amorphous InGaZnO4 of low density (5.53 g/cm³), 11 O atoms (those within 4 Å of the defect) at an O vacancy (charge 0; the missing O was bonded to 2 Ga and 3 Zn; nearest metals Zn at 1.7 Å, Ga at 1.7 Å, Ga at 2.3 Å, Zn at 2.4 Å and Zn at 2.5 Å); r²SCAN (remark: not checked against measurements; a learned potential made the glass); average initial-state O 1s BE shift vs. the same atoms in the defect-free cell: 0.07 eV